{"compound": "gas-phase oxygen transfer Ir(acac)(CO) + N2O → IrO(acac)(CO) + N2", "system": "acac: acetylacetonate", "method": "ωB97M-V//ωB97X-D3(BJ)", "remark": "this method missed its lab check on activation energies; strong spin-orbit coupling is left out", "activation enthalpy ΔH‡ at 298 K for the singlet pathway from isolated reactants [kJ mol⁻¹]": 11.6}
{"compound": "the gas-phase silylation Ga(CH3)3 + SiH2Cl2 → Ga(SiHCl2)(CH3)2 + CH4", "method": "ωB97M-V//ωB97X-D3(BJ)", "remark": "not checked against measurements", "activation enthalpy ΔH‡ at 298 K for the singlet pathway from isolated reactants [kJ mol⁻¹]": 142.2}
{"compound": "the gas-phase silylation Si(CH3)3(N(CH3)2) + SiH4 → CH3Si(CH3)2SiH3 + HN(CH3)2", "method": "ωB97M-V//ωB97X-D3(BJ)", "remark": "not checked against measurements", "activation enthalpy ΔH‡ at 298 K for the singlet pathway from isolated reactants [kJ mol⁻¹]": 188.4}
{"compound": "gas-phase reaction Bi(OEt)3 + NH3 → Bi(NH2)(OEt)2 + EtOH", "method": "r2SCAN-D4//PBE0-D3(BJ)", "remark": "not checked against measurements; the saddle lies below the separated products; the barrier from the reactants' complex may be much higher", "enthalpy of activation at 298 K (one step, relative to separated reactants) [kJ mol⁻¹]": 20.0}
{"compound": "gas-phase reaction ZnMe(NHEt) → ZnMe(NH2) + C2H4", "method": "CCSD(T)//PBE0-D3(BJ)", "remark": "not checked against measurements", "ΔH‡_298K for a single step [kJ mol⁻¹]": 263.7}
{"compound": "the gas-phase reaction NbCl5 + H2 → NbHCl4 + HCl", "method": "ωB97M(2)//PBE0-D3(BJ)", "remark": "not checked against measurements", "enthalpy of activation at 298 K (one step, relative to separated reactants) [kJ mol⁻¹]": 111.7}
{"compound": "gas-phase reaction SiMeCl3 + H2O → SiCl3(OH) + CH4", "method": "ωB97M-V//PBE0-D3(BJ)", "remark": "not checked against measurements; the barrier from the reactants' complex may be much higher", "enthalpy of activation at 298 K (one step, relative to separated reactants) [kJ mol⁻¹]": 185.1, "ΔG^‡ at 298 K, 1 bar for one step, referenced to isolated reactants [kJ mol⁻¹]": 229, "ΔG^‡ at 500 K, 1 bar for one step, referenced to isolated reactants [kJ mol⁻¹]": 260, "ΔG^‡ at 700 K, 1 bar for one step, referenced to isolated reactants [kJ mol⁻¹]": 291}
{"compound": "gas-phase reaction Pb(OiPr)2 → Pb(OH)(OiPr) + propene", "method": "ωB97M-V//PBE0-D3(BJ)", "remark": "not checked against measurements", "ΔH‡_298K for a single step [kJ mol⁻¹]": 251.7, "Gibbs free energy of activation at 298 K and 1 bar (one step) [kJ mol⁻¹]": 252, "Gibbs free energy of activation at 500 K and 1 bar (one step) [kJ mol⁻¹]": 252, "Gibbs free energy of activation at 700 K and 1 bar (one step) [kJ mol⁻¹]": 251}
{"compound": "gas-phase oxidative addition NbCp(CO)3 + NH3 → NbH(NH2)Cp(CO)3", "method": "PBE0-D3(BJ)//ωB97X-D3(BJ)", "remark": "the same calculation in ωB97M-V missed its lab check on activation energies", "activation enthalpy ΔH‡ at 298 K for the singlet pathway from isolated reactants [kJ mol⁻¹]": 24.9}
{"compound": "gas-phase reaction InF3 + H2S → InF2(SH) + HF", "method": "ωB97M(2)//PBE0-D3(BJ)", "remark": "not checked against measurements; the saddle lies below the separated products; the reactants first form a complex; the barrier from the reactants' complex may be much higher", "enthalpy of activation at 298 K (one step, relative to separated reactants) [kJ mol⁻¹]": -52.9}
{"compound": "the gas-phase reaction Al(C2H5)2(acac) → Al(CH3C(O)CHC(CH2)O)(C2H5) + C2H6", "system": "acac: acetylacetonate", "method": "optB88-vdW//PBE0-D3(BJ)", "remark": "the same calculation in ωB97M-V missed its lab check on main-group barriers", "activation enthalpy ΔH‡ at 298 K, one step [kJ mol⁻¹]": 206.2}
{"compound": "gas-phase reaction AlCl3 + HF → AlFCl2 + HCl", "method": "CCSD(T)//PBE0-D3(BJ)", "remark": "not checked against measurements; the saddle lies below the separated products; the reactants first form a complex; the barrier from the reactants' complex may be much higher", "enthalpy of activation at 298 K (one step, relative to separated reactants) [kJ mol⁻¹]": -35.8}
{"compound": "the gas-phase reaction SnCl3(NHMe) → SnHCl3 + HN=CH2", "method": "CCSD(T)//PBE0-D3(BJ)", "remark": "not checked against measurements", "ΔH‡_298K for a single step [kJ mol⁻¹]": 258.8}
{"compound": "gas-phase reaction ScH3 + H2O → ScH2(OH) + H2", "method": "r2SCAN-D4//PBE0-D3(BJ)", "remark": "not checked against measurements; the reactants first form a complex; the barrier from the reactants' complex may be much higher", "enthalpy of activation at 298 K (one step, relative to separated reactants) [kJ mol⁻¹]": -124.0}
{"compound": "gas-phase abstraction pathway from Al(C₂H₅)₃ + CH₃ to Al(C₂H₄)(C₂H₅)₂ + CH₄", "method": "PW6B95-D3(BJ)//ωB97X-D3(BJ)", "remark": "the same calculation in ωB97M-V missed its lab check on activation energies", "enthalpy barrier at 298 K with respect to the free reactants on the doublet potential energy surface [kJ mol⁻¹]": 27.1}
{"compound": "the gas-phase reaction cyclo[CH(SiCl3)CHCHCHCH] → cyclo[C(SiCl2)CHCHCHCH] + HCl", "method": "r2SCAN+rVV10//PBE0-D3(BJ)", "remark": "the same calculation in ωB97M-V missed its lab check on main-group barriers; the saddle lies below the separated products", "activation enthalpy ΔH‡ at 298 K, one step [kJ mol⁻¹]": 275.0}
{"compound": "gas-phase reaction ZnI2 + HF → ZnFI + HI", "method": "ωB97M(2)//PBE0-D3(BJ)", "remark": "not checked against measurements; the saddle lies below the separated products; the barrier from the reactants' complex may be much higher", "enthalpy of activation at 298 K (one step, relative to separated reactants) [kJ mol⁻¹]": 66.0}
{"compound": "the gas-phase reaction AsH2(SMe) → AsH + MeSH", "method": "r2SCAN-D4//PBE0-D3(BJ)", "remark": "not checked against measurements; the products need a change of spin", "ΔH‡_298K for a single step [kJ mol⁻¹]": 174.3}
{"compound": "gas-phase reaction TeH(iBu) → Te + isobutane", "method": "PBE0-D3(BJ)", "remark": "not checked against measurements; the products need a change of spin", "ΔH‡_298K for a single step [kJ mol⁻¹]": 155.7, "entropy of activation at 298 K and 1 bar (one step) [J/(mol K)]": -1}
{"compound": "gas-phase reaction Hf(CH3O)3Cp + Si(OH)2(OSiH3)2 → Hf(OSi(OH)(OSiH3)2)(CH3O)2Cp + CH3OH", "system": "second reactant: a molecular model of a geminal silanol; surface modeled: silica", "method": "PBE0-D3(BJ)//ωB97X-D3(BJ)", "remark": "not checked against measurements; the saddle lies below the separated products", "activation enthalpy ΔH‡ at 298 K for the singlet pathway from isolated reactants [kJ mol⁻¹]": -48.5}
{"compound": "the gas-phase silylation SiH3N(CH3)2 + SiH2Cl2 → SiH3SiHCl2 + HN(CH3)2", "method": "r2SCAN-D4//ωB97X-D3(BJ)", "remark": "not checked against measurements", "activation enthalpy ΔH‡ at 298 K for the singlet pathway from isolated reactants [kJ mol⁻¹]": 132.8}
{"compound": "gas-phase reaction Mo(OEt)6 + H2O → Mo(OH)(OEt)5 + EtOH", "method": "r2SCAN-D4//PBE0-D3(BJ)", "remark": "not checked against measurements; the barrier from the reactants' complex may be much higher", "enthalpy of activation at 298 K (one step, relative to separated reactants) [kJ mol⁻¹]": 49.1}
{"compound": "gas-phase abstraction pathway from IrCl₃ + SiH₃ to IrCl₂ + SiH₃Cl", "method": "ωB97M-V//ωB97X-D3(BJ)", "remark": "this method missed its lab check on activation energies; strong spin-orbit coupling is left out", "298 K activation enthalpy along the spin-quartet route from the free reactants [kJ mol⁻¹]": -199.3}
{"compound": "the gas-phase ligand exchange TiF4 + SiH2Cl2 → TiHF3 + SiHCl2F", "method": "r2SCAN-D4//ωB97X-D3(BJ)", "remark": "not checked against measurements", "activation enthalpy ΔH‡ at 298 K for the singlet pathway from isolated reactants [kJ mol⁻¹]": 84.0}
{"compound": "the gas-phase addition MoO2I2 + HI → MoO(OH)I3", "method": "PBE0-D3(BJ)//ωB97X-D3(BJ)", "remark": "not checked against measurements; part of the path wasn't followed, so the barrier may be higher", "activation enthalpy ΔH‡ at 298 K for the singlet pathway from isolated reactants [kJ mol⁻¹]": 40.6}
{"compound": "gas-phase reaction InH2Cl → InH + HCl", "method": "ωB97M-V//PBE0-D3(BJ)", "remark": "not checked against measurements", "ΔH‡_298K for a single step [kJ mol⁻¹]": 192.9, "Gibbs free energy of activation at 298 K and 1 bar (one step) [kJ mol⁻¹]": 191, "Gibbs free energy of activation at 500 K and 1 bar (one step) [kJ mol⁻¹]": 189, "Gibbs free energy of activation at 700 K and 1 bar (one step) [kJ mol⁻¹]": 189}
{"compound": "the gas-phase silylation Cu(dmap)2 + SiH4 → Cu(SiH3)(dmap) + Hdmap", "system": "Hdmap: 1-dimethylamino-2-propanol, dmap: 1-dimethylamino-2-propoxide", "method": "ωB97M-V//ωB97X-D3(BJ)", "remark": "not checked against measurements; the saddle lies below the separated products", "enthalpy barrier at 298 K with respect to the free reactants on the doublet potential energy surface [kJ mol⁻¹]": 92.3}
{"compound": "gas-phase reaction Si(CH3)3(OCH3) + Si(NH2)4 → Si(CH3)3(NH2) + Si(NH2)3(OCH3)", "system": "second reactant: a molecular model of an amino group; surface modeled: silicon nitride", "method": "PW6B95-D3(BJ)//ωB97X-D3(BJ)", "remark": "not checked against measurements; part of the path wasn't followed, so the barrier may be higher", "activation enthalpy ΔH‡ at 298 K for the singlet pathway from isolated reactants [kJ mol⁻¹]": 75.6}
{"compound": "gas-phase reaction Hf(tBu)Cl3 → HfHCl3 + Me2C=CH2", "method": "ωB97M-V//PBE0-D3(BJ)", "remark": "not checked against measurements", "ΔH‡_298K for a single step [kJ mol⁻¹]": 128.4, "Gibbs free energy of activation at 298 K and 1 bar (one step) [kJ mol⁻¹]": 129, "Gibbs free energy of activation at 500 K and 1 bar (one step) [kJ mol⁻¹]": 129, "Gibbs free energy of activation at 700 K and 1 bar (one step) [kJ mol⁻¹]": 128}
{"compound": "gas-phase reaction NHCHCHNH → NHCHCN + H2", "method": "ωB97M(2)//PBE0-D3(BJ)", "remark": "the same calculation in ωB97M-V missed its lab check on main-group barriers", "activation enthalpy ΔH‡ at 298 K, one step [kJ mol⁻¹]": 404.4}
{"compound": "the gas-phase oxidative addition RhCl(PF3)2 + CH3OH → RhH(CH3O)Cl(PF3)2", "method": "PW6B95-D3(BJ)//ωB97X-D3(BJ)", "remark": "the same calculation in ωB97M-V missed its lab check on activation energies", "activation enthalpy ΔH‡ at 298 K for the singlet pathway from isolated reactants [kJ mol⁻¹]": 73.0}
{"compound": "insertion channel of the gas-phase SiCl₂ + MoF₆ reaction leading to Mo(SiCl₂F)F₅", "method": "ωB97M-V//ωB97X-D3(BJ)", "remark": "this method missed its lab check on activation energies", "activation enthalpy ΔH‡ at 298 K for the singlet pathway from isolated reactants [kJ mol⁻¹]": 37.7}